DFT results

Ga3PAsSb (space group Cm) / PET-OMat-S (machine-learned potential) / VRH shear modulus G 37.78 GPa / E_VRH 92.96 GPa / Poisson's ratio from the Hill-averaged bulk and shear moduli 0.230 / Vickers hardness predicted by an empirical model 5.705 GPa / polycrystalline P-wave velocity 4.690 km/s / aggregate shear-wave velocity VS 2.776 km/s